First-principles data

We ran r2SCAN meta-GGA on W5Ag3 (100) (space group Immm) (8.3 Å film) and found that its surface energy σ is 2.60 J/m^2.

When NbNi4 (001) (space group Imma) (12.2 Å film) is calculated with r2SCAN meta-GGA, the work function φ is 4.77 eV.

When Rb2TiCl4Br2 (100) (space group I4/mmm) (10.7 Å film) is calculated with DFT-LDA (remark: doubtful: it includes the strain energy of another functional's geometry), the surface energy σ is 0.16 J/m^2.

We ran HLE17 on AlB2PAs2 (100) (space group Imm2) (7.0 Å film) and found that its IP is 6.71 eV.

When V6CrGe (space group Pm-3) is calculated with AM05, the density of states N(E) averaged over approximately E_F ± 0.4 eV is 0.963 states/eV per atom.

When BaNiZnAs2 (100) (space group I-4m2) (4.1 Å film) is calculated with PBEsol+DMFT, the highest long-lived on-site d-electron moment in the paramagnetic (PM) phase is 0.126 μ_B, the largest instantaneous d-shell magnetic moment is 0.963 μ_B and the m*/m_band is 1.238.

We ran r2SCAN meta-GGA on Ta3NbCo12 (space group Im-3m) and found that its atomic volume is 11.7 Å³ per atom.

When Ti4Nb3N7 (space group C2/m) is calculated with r2SCAN meta-GGA, the lattice constant a is 10.10 Å, the lattice parameter b is 3.026 Å and the lattice constant c is 9.229 Å.

When a neutral Zn-on-Cd antisite (site 1 of 3) in Cd6ZnS7 (space group I-4m2) (28-atom cell) is calculated with v2-sregTM, the computed largest spacing between adjacent energy levels near the Fermi level is 1.361 eV and the computed energy separation between the highest filled and lowest empty states is 1.361 eV.

We ran vdW-DF2 on Rb2Co2NiS4 (space group Fmmm) and found that its max. atomic spin moment m_s is 0.896 μ_B.

We ran HSE06 hybrid DFT on a neutral vacancy on the As sublattice (V_As) (next to 2 Ga and 2 In) in In3GaAl2As6 (space group Cm) (36-atom cell) and found that its computed largest spacing between adjacent energy levels near the Fermi level is 0.831 eV and its computed energy separation between the highest filled and lowest empty states is 0.000 eV.

When Cr-site Ag (Ag_Cr) in MoSi2-type Cr2Al (1 in 18) is calculated with DFT-LDA, the density of states N(E) averaged over approximately E_F ± 0.4 eV is 0.752 states/eV per atom.

We ran r2SCAN meta-GGA on MgFeF4 (001) (space group C2/c) (5.3 Å film) and found that its IP is 4.38 eV.

When SrCuBi (11-20) (space group R3m) (9.1 Å film) is calculated with r2SCAN meta-GGA, the IP is 3.42 eV.

When N-site O (O_N) (site 3 of 3) in Sc3Al2N5 (space group R-3m) (1 in 20) is calculated with DFT-LDA (remark: doubtful: it includes the strain energy of another functional's geometry), the substitution energy is -2.75 eV.

When a film, in (110) orientation, of MgPtIn (about 11 Å thick) is calculated with DFT (PBEsol), the lattice constant a is 4.451 Å, the lattice parameter b is 6.295 Å, the mean nearest-neighbour distance is 2.678 Å and the separation of the outermost nuclei along the surface normal is 8.923 Å.

We ran DFT (PBEsol) on neutral Rh on the Mg site (Rh_Mg) in Mg3RhPd2Ga3 (space group P-62m) (27-atom cell, from the pure elements) and found that its formation energy is 0.38 eV.

We ran MACE-MPA-0 (machine-learned potential) on Bi4SnSiO10 (space group Cm) and found that its formation energy is -1.75 eV/atom.

We ran DFT (PBEsol) on HfTi2Fe3Ir2RhGa3 (space group Cm) and found that its formation energy is -0.64 eV/atom.

We ran DFT (PBEsol) on LiTl2TiCl6 (10-10) (space group P-3m1) (5.9 Å film) and found that its magnetization M is 0.10 Bohr magnetons per atom.

When Se-site S (S_Se) (site 1 of 4) in KSb2Se4 (space group P-1) (1 in 16) is calculated with HSE06 hybrid DFT, the computed largest spacing between adjacent energy levels near the Fermi level is 1.548 eV and the computed energy separation between the highest filled and lowest empty states is 1.548 eV.

When the (001) surface of Zr2Pd2Au (space group Cmcm) (7.3 Å film) is calculated with BEEF-vdW (remark: doubtful: it includes the strain energy of another functional's geometry), the surface energy σ is 1.42 J/m^2.

When B4As3P (space group P-43m) is calculated with DFT (PBEsol), the K_0 is 149 GPa.

We ran MGGAC on a neutral Co vacancy in RuCo2Al3 (space group P4/mmm) (24-atom cell) and found that its density of states N(E) averaged over approximately E_F ± 0.4 eV is 0.420 states/eV per atom.

We ran r2SCAN meta-GGA on InAu3Sb (space group Pmmn) and found that its atomic volume is 21.4 Å³ per atom.

When Ni substituting for Au in Au (space group Im-3m) (3.12% Ni) is calculated with r2SCAN meta-GGA, the density of states N(E) averaged over approximately E_F ± 0.4 eV is 0.328 states/eV per atom.

When CaSnGeP2 (space group R3m) is calculated with DFT-LDA (remark: doubtful), the refractive index at a wavelength of 589 nm is 4.828.

When Zr4AsSe2S3 (space group C2/m) is calculated with HSE12s (remark: doubtful: it includes the strain energy of another functional's geometry), the excess enthalpy over a mechanical mixture of C2/m Zr4AsSe5 and C2/m Zr4AsS5 is -6.514 meV atom⁻¹.

We ran HSE06 hybrid DFT on a film, in (010) orientation, of Mg2ZnSi (about 8 Å thick (on the ordered crystal's own axes), with Ca for the outermost Mg) and found that its density of states N(E) averaged over approximately E_F ± 0.2 eV is 0.391 states/eV per atom.

We ran PET-OMAD-S (machine-learned potential) on CuGaSn (space group R-3m) and found that its stiffness matrix element C44 is 18.68 GPa, its Poisson's ratio ν_H in the Hill approximation is 0.399, its longitudinal wave velocity of the polycrystalline aggregate is 3.528 km s⁻¹, its polycrystalline transverse sound velocity is 1.449 km s⁻¹ and its Debye temperature (elastic) is 183.5 K.

We ran DFT (PBEsol) on Au6AgBi5In4 (space group Fmmm) and found that its formation energy is 0.04 eV/atom.

We ran DFT (PBEsol) on Nb-site Mo (Mo_Nb) in TiNbCN (space group I4_1md) (1 in 8) and found that its density of states N(E) averaged over approximately E_F ± 0.4 eV is 0.364 states/eV per atom.